Formula, observed, Method, Remark, Result
1L-MoS2 on a Sn(101) electrode, -, r²SCAN+rVV10 with HSE06 band edges, "this method failed a lab check: a barrier's change between two contacts, against spectra", barrier height ΦBn 0.343 eV; barrier height ΦBp 1.735 eV
V5Si3(100)/LaSF(001), -, r²SCAN+rVV10 with HSE06 band edges, this method failed a lab check: a barrier's change between two metals on one substrate, barrier height ΦBn -0.22 eV; barrier height ΦBp 2.57 eV
InBi contact on 6H-SiC(000-1), -, r²SCAN with HSE06 band edges, this method failed its lab check, barrier height ΦBn 2.22 eV; barrier height ΦBp 0.69 eV
Zr on diamond(001), "Zr on C (diamond): Schottky barrier for holes = 0.9 eV (single crystal, (100) face, p-type, oxygen-terminated surface, 2 A Zr, UPS)", r²SCAN with HSE06 band edges, this method failed its lab check, barrier height ΦBn 3.96 eV; barrier height ΦBp 1.34 eV
Zr2Co contact on 4H-SiC(0001), -, r²SCAN with HSE06 band edges, this method failed its lab check, barrier height ΦBn 1.20 eV; barrier height ΦBp 1.94 eV
δ-NbN(100)/rhombohedral MoS2(0001), -, r²SCAN+rVV10 with HSE06 band edges, this method failed a lab check: a barrier's change between two metals on one substrate, barrier height ΦBn 0.34 eV; barrier height ΦBp 1.07 eV
InTe(111)/SnSe2(0001), -, r²SCAN+rVV10 with HSE06 band edges, this method failed a lab check: a barrier's change between two metals on one substrate, barrier height ΦBn 0.14 eV; barrier height ΦBp 1.13 eV
Zr0.8Ga0.2O1.9 deposited on 1L-MoS2, -, r²SCAN with hybrid band edges, a learned potential made the glass; this method failed its lab check, conduction band offset Ec(Zr0.8Ga0.2O1.9) − Ec(MoS2) 1.73 eV; valence band offset Ev(MoS2) − Ev(Zr0.8Ga0.2O1.9) 1.715 eV
SrVO3 contact on CdSe(0001), -, r²SCAN with HSE06 band edges, this method failed its lab check, barrier height ΦBn -0.29 eV; barrier height ΦBp 1.70 eV
Pd2Si contact on AlP(001), -, r²SCAN with HSE06 band edges, this method failed a lab check: a barrier's change between two contacts on one III–V crystal; this method failed a lab check: a barrier's change between two nitrides or other such compounds on Si or Ge, barrier height ΦBn 0.82 eV; barrier height ΦBp 1.44 eV
Ru7B3(10-10)/GeSe(100), -, r²SCAN+rVV10 with HSE06 band edges, this method failed a lab check: a barrier's change between two metals on one substrate, barrier height ΦBn 0.44 eV; barrier height ΦBp 0.90 eV
ScSi on O-terminated diamond(001), -, r²SCAN with HSE06 band edges, this method failed its lab check, barrier height ΦBn 3.24 eV; barrier height ΦBp 2.05 eV
Sc3CoC4 contact on ZnO(10-10), -, r²SCAN with HSE06 band edges, this method failed its lab check, barrier height ΦBn -0.12 eV; barrier height ΦBp 2.62 eV
"ScSi contact on Si(110), with In segregated at the interface", -, r²SCAN with HSE06 band edges, this method failed its lab check, barrier height ΦBn 0.48 eV; barrier height ΦBp 0.64 eV
Sb2Te(0001)/ZnTe(111)B, -, r²SCAN+rVV10 with HSE06 band edges, this method failed a lab check: a barrier's change between two metals on one substrate, barrier height ΦBn 1.30 eV; barrier height ΦBp 0.73 eV
R-3m PdCoO2(0001) on P-4m2 Si3Ge(210) [diamond structure (310)], -, r²SCAN+rVV10 with HSE06 band edges, this method failed a lab check: a barrier's change between two metals on one substrate, barrier height ΦBn 0.45 eV; barrier height ΦBp 0.37 eV
V2H on InP(001), -, r²SCAN with HSE06 band edges, this method failed its lab check, barrier height ΦBn 0.52 eV; barrier height ΦBp 0.82 eV
Sb contact on AlP(001), -, r²SCAN with HSE06 band edges, this method failed a lab check: a barrier's change between two contacts on one III–V crystal; this method failed a lab check: a barrier's change between two nitrides or other such compounds on Si or Ge, barrier height ΦBn 0.64 eV; barrier height ΦBp 1.61 eV
ScIr contact on AlGaN2(000-1), -, r²SCAN with HSE06 band edges, this method failed its lab check, barrier height ΦBn 1.22 eV; barrier height ΦBp 2.96 eV
Pnma Co2Si(101) on P21/m HfSe3(001), -, r²SCAN+rVV10 with HSE06 band edges, this method failed a lab check: a barrier's change between two metals on one substrate, barrier height ΦBn 0.06 eV; barrier height ΦBp 0.77 eV
RhGe contact on ZnTe(001), -, r²SCAN with HSE06 band edges, this method failed a lab check: a barrier's change between two contacts on one III–V crystal; this method failed a lab check: a barrier's change between two nitrides or other such compounds on Si or Ge, barrier height ΦBn 1.46 eV; barrier height ΦBp 0.50 eV
Lu0.7Si0.3O1.65 deposited on InGaAs2, -, r²SCAN with hybrid band edges, a learned potential made the glass; this method failed its lab check, conduction band offset Ec(Lu0.7Si0.3O1.65) − Ec(InGaAs2) 3.124 eV; valence band offset Ev(InGaAs2) − Ev(Lu0.7Si0.3O1.65) 2.944 eV
Pd(001) deposited on SnO2(101), -, r²SCAN+rVV10 with HSE06 band edges, -, barrier height ΦBn 0.30 eV
PtGe2 contact on AlGaN2(0001), -, r²SCAN with HSE06 band edges, this method failed its lab check, barrier height ΦBn 1.89 eV; barrier height ΦBp 2.29 eV
OsB2 contact on Ge(110), -, r²SCAN with HSE06 band edges, this method failed its lab check, barrier height ΦBn 0.55 eV; barrier height ΦBp 0.10 eV
In(101) on TiO2-ended SrTiO3(001) (cubic perovskite structure), -, r²SCAN+rVV10 with HSE06 band edges, -, barrier height ΦBn 0.13 eV
Ni(001) deposited on YAlO3(001), -, r²SCAN+rVV10 with HSE06 band edges, -, barrier height ΦBn 3.37 eV
NiSb2 contact on AlGaN2(10-10), -, r²SCAN with HSE06 band edges, this method failed its lab check, barrier height ΦBn 1.98 eV; barrier height ΦBp 2.21 eV
Zr(10-11)/SiC(110) (F-43m), -, r²SCAN+rVV10 with HSE06 band edges, this method failed a lab check: a barrier's change between two metals on one substrate, barrier height ΦBn 0.77 eV; barrier height ΦBp 1.46 eV
Mg(10-10)/BeP2(11-1), -, r²SCAN+rVV10 with HSE06 band edges, this method failed a lab check: a barrier's change between two metals on one substrate, barrier height ΦBn 0.59 eV; barrier height ΦBp 0.96 eV
Hf0.5Y0.5O1.07N0.46 deposited on 4H-SiC, -, r²SCAN with hybrid band edges, a learned potential made the glass; this method failed a lab check: barrier for electrons, conduction band offset Ec(Hf0.5Y0.5O1.07N0.46) − Ec(4H-SiC) 0.093 eV
TiSi contact on AlAs(110), -, r²SCAN with HSE06 band edges, this method failed a lab check: a barrier's change between two contacts on one III–V crystal; this method failed a lab check: a barrier's change between two nitrides or other such compounds on Si or Ge, barrier height ΦBn 0.65 eV; barrier height ΦBp 1.34 eV